Computed values

compound  space group  system  theory  remark  ballistic conductance per unit width at E − E<sub>F</sub> = -0.2 eV [G₀/nm]  ballistic conductance per unit width at E − E<sub>F</sub> = -0.1 eV [G₀/nm]  ballistic conductance per unit width at E − E<sub>F</sub> = +0.1 eV [G₀/nm]  ballistic conductance per unit width at E − E<sub>F</sub> = +0.2 eV [G₀/nm]
Mo  Im-3m  free-standing (100) slab, 2.37 nm thick,, 15 monolayers, 300 K, transport along [011]  r2SCAN  not checked against measurements  23.4  22.8  24.8  28.1